{"compound": "HfO2/SiO2/Si(001)", "system": "O atom (bonded to 2 Si at 1.65 to 1.66 Å with an angle of 141°; 2.1 Å from the defect's centre; 0.1 Å into the Si from the Si/SiO2 interface at the channel's upper face) at a Si dangling bond (backed by two Si and one O) with added F (charge 0; 0.2 Å into the Si from the Si/SiO2 interface at the channel's upper face) in a stack", "method": "PBEsol ΔSCF on HSE06 geometries", "remark": "atoms' shifts narrowly missed their lab check; one small model of the interface", "O 1s binding energy shift with respect to the same atom without the defect [eV]": 0.16, "initial-state O 1s binding energy shift relative to the same atom in the defect-free structure [eV]": 0.16, "O 1s ΔBE, final-state part (with defect minus without, same atom) [eV]": 0.00}
{"compound": "aqueous [Au(NH3)2(OH)(H2O)]²⁺", "system": "square planar, singlet", "method": "B3LYP-D4/C-PCM with no outer waters", "bond length r(O-H) at the H bearing the most positive charge [Å]": 0.977, "zero-point vibrational energy (ZPVE) [kJ mol⁻¹]": 309.9, "ligancy of Au": 4}
{"compound": "amorphous HfO2 surface bearing 6.7 OH groups per nm²", "system": "reaction O-[C3H9Si]* + HfCp(NMe2)3 → O-Hf(C5H5)(NMe2)2* + [C3H9Si]NMe2 (HfCp(NMe2)3 = (cyclopentadienyl)tris(dimethylamido)hafnium) at a full inhibitor layer of (dimethylamino)trimethylsilane (bound by SiMe3(NMe2) + H* → SiC3H9* + C2H7N; 2.5 per nm²), A = 1.19 nm², P = 10 Pa", "method": "transition-state theory on ωB97M-V//r2SCAN+rVV10", "remark": "not checked against measurements; a higher saddle may lie on the way; from a constrained structure, not a true saddle; one patch of a glass that a learned potential made; other bonds change too; the separated products may be too high; the true top may be higher; with estimated vibrations", "log10(r_net / s⁻¹) per site at 150 °C, competing reactions neglected": -25.5, "log10(r_net / s⁻¹) per site at 250 °C, competing reactions neglected": -22.0, "log10(r_net / s⁻¹) per site at 350 °C, competing reactions neglected": -19.6}
{"compound": "amorphous 1:4:1 indium-gallium-zinc oxide", "system": "O atom (bonded to 2 Ga and 2 Zn; 2.60 Å from the defect) at an O vacancy (charge 0; the missing O was bonded to 3 Ga; nearest metals Ga at 1.5 Å, Ga at 1.7 Å, Ga at 2.3 Å, Ga at 3.1 Å and Zn at 3.1 Å)", "method": "r2SCAN", "remark": "not checked against measurements; a learned potential made the glass; with the core hole its sign may differ", "initial-state oxygen 1s core-electron binding energy minus its mean value in the film without defects [eV]": 0.34, "defect-induced initial-state shift in the O 1s binding energy of the same atom [eV]": 0.05}